DFT results

HSE06 gives a nanosheet of Br4 Cr1 Li1 (No. 10) (1 layer) an ionization potential (IP) of 7.29 eV.
HSEsol predicts that a (100) slab of Mo6 Ti1 (No. 69) (7.8 Å film) has a vacuum work function of 3.88 eV.
rVV10 predicts that In1 S1 Sb1 Te2 (No. 8) has an average volume per atom of 30.9 Å³ per atom.
r²SCAN predicts that a (110) slab of beta-Sr₂GeN₂ (9.7 Å film) has an electron affinity of 2.06 eV.
PBEsol predicts that W3MoSSe7 (Pm) has a calculated largest energy gap near the Fermi level of 0.918 eV and a calculated gap between the highest occupied and lowest unoccupied levels of 0.918 eV.
rev-vdW-DF2 predicts that a nanosheet of Br2 Hf1 S2 (No. 12) (2 layers) has an electron affinity of 4.50 eV.
r2SCAN+SOC predicts that a (110) slab of In1 Y2 Zn1 (No. 123) (5.1 Å film) has a vacuum work function of 3.51 eV.
HSE06 predicts that a neutral missing C atom in C2 Sc4 Se1 Sn1 (No. 187) (32-atom cell) has an electronic density of states near the Fermi level (within about 0.4 eV) of 0.287 states/eV per atom.
r2SCAN+rVV10 predicts that a neutral missing Ge atom in a sheet of Cu1 Ge1 O3 (30-atom cell) (remark: not the ground state; doubtful) has an ionization potential (IP) of 6.98 eV.
BLYP gives a Hg-for-Zn substitution (site 3 of 3) in Ca2 Sr1 Zn9 (No. 12) (1 in 27) (remark: doubtful: it includes the strain energy of another functional's geometry) a ΔE_sub of 0.01 eV.
r2SCAN+D3(BJ) gives Pt1 S1 Te1 (No. 8) a Debye temperature from elastic constants of 220.9 K.
LDA predicts that a Mg-for-Sc substitution in Ni3 Sc2 Zn1 (No. 194) (1 in 12) has an electronic density of states near the Fermi level (within about 0.4 eV) of 0.640 states/eV per atom.
PBEsol gives Na3AsS4 (Pmn21) a median energy of optical transitions of 6.239 eV.
r²SCAN predicts that a neutral interstitial O atom in N6 Nb1 Ti4 Zr1 (No. 156) (48-atom cell) has an electronic density of states near the Fermi level (within about 0.4 eV) of 0.368 states/eV per atom.
evGW0@PBEsol predicts that Pb3 Se1 Te2 (No. 2) has a calculated largest energy gap near the Fermi level of 0.677 eV and a calculated gap between the highest occupied and lowest unoccupied levels of 0.677 eV.
HSE06 gives YSc2Pd4Zn (R-3m) (remark: doubtful: it includes the strain energy of another functional's geometry) an E_form of -0.94 eV/atom.
N12 predicts that ordered Hf₄In₀.₅Ga₀.₅C₂Te (No. 44) (remark: doubtful: it includes the strain energy of another functional's geometry) has an E_form of -0.83 eV/atom.
r²SCAN predicts that the (010) surface of ScZr2Au6 (C2/m) (7.7 Å film) has a calculated band gap of 0.00 eV.
PBEsol gives the (010) surface of Hg2ZnSeTe2 (Cm) (8.8 Å film) an electron affinity of 4.27 eV.
PET-OMat-S (machine-learned potential) gives Ca8 Cu1 Ni3 (No. 6) an E_form of -0.13 eV/atom.
PET-OMAD-S (machine-learned potential) gives Cs1 La1 Se1 Te1 (No. 160) an average volume per atom of 38.1 Å³ per atom.
rVV10 predicts that the (100) surface of CaCo2BP (I4mm) (7.2 Å film) has a vacuum work function of 4.28 eV.
MVS gives a (110) slab of C1 N3 Zr4 (No. 123) (9.2 Å film) a vacuum work function of 2.18 eV.
SevenNet-l3i5 (machine-learned potential) predicts that a S-for-O substitution (site 3 of 4) in hexagonal YGaO₃ (No. 185) (1 in 18) has a ΔE_sub of 3.34 eV.
HSE06 predicts that a Rh-for-Sr substitution in tetragonal SrHfO₃ (No. 140) (1 in 6) (remark: doubtful: it includes the strain energy of another functional's geometry) has a ΔE_sub of 8.11 eV.
PET-OMat-S (machine-learned potential) gives Ga2 La1 Si2 (No. 164) an average volume per atom of 22.1 Å³ per atom.
SCAN0 predicts that a neutral Li interstitial in HfVO4 (P2/c) (24-atom cell) has a total magnetization of the cell of 5 μ_B and a maximum spin magnetic moment on a single atom of 1.809 μ_B.
HSE06 gives a (100) slab of Ir1 Mg1 Pt1 Ti1 (No. 119) (4.1 Å film) an electronic density of states near the Fermi level (within about 0.2 eV) of 0.453 states/eV per atom.
HSE06 predicts that a Se-for-S substitution in Mo1 S1 Te1 (No. 187) (1 in 8) has a calculated gap between the highest occupied and lowest unoccupied levels of 0.000 eV.
r²SCAN predicts that Nb5 Te4 (No. 87) has a bulk modulus B of 85 GPa.
r²SCAN gives a Cd-for-Fe substitution in D019 Fe₃Sn (No. 194) (1 in 18) an electronic density of states near the Fermi level (within about 0.4 eV) of 0.537 states/eV per atom, a spin polarisation near the Fermi level of -35.42 %, a total magnetization of the cell of 45.85 μ_B and a maximum spin magnetic moment on a single atom of 2.850 μ_B.
PBEsol gives the (010) surface of SrSn5Te6 (C2/m) (20.2 Å film) an ionization potential (IP) of 4.67 eV.